First-principles data

PbPt on amorphous SiO2 by r2SCAN with HSE06 band edges (remark: a learned potential made the glass; doubtful) → φ_Bp 5.397 eV
amorphous Be0.8Si0.2O1.2 on GaN by r2SCAN with hybrid band edges (remark: a learned potential made the glass) → ΔE_v (barrier for holes) 1.819 eV
crystalline CdTi on an a-Al2O3 substrate by r2SCAN with HSE06 band edges (remark: a learned potential made the glass; doubtful) → φ_Bp 4.746 eV
a-Hf0.8Si0.2O1.45N0.36 gate dielectric on 4H-SiC by r2SCAN with hybrid band edges (remark: a learned potential made the glass) → ΔE_v (barrier for holes) 1.418 eV
P-6m2 TaN(10-10) on I-43d Bi4Si3O12(110) by r2SCAN+rVV10 with HSE06 band edges (remark: this method failed a lab check: a barrier's change between two metals on one substrate) → φ_Bp 3.14 eV
Y3Tl on amorphous HfSiO4 by r2SCAN with HSE06 band edges (remark: a learned potential made the glass; doubtful) → φ_Bp 5.07 eV
largely disordered RuY on amorphous Al2O3 with 2 O/nm² between them by r2SCAN with HSE06 band edges (remark: a learned potential made the glass; doubtful) → φ_Bp 4.848 eV
ScW on amorphous ZrO2 by r2SCAN with HSE06 band edges (remark: a learned potential made the glass; doubtful) → φ_Bp 4.28 eV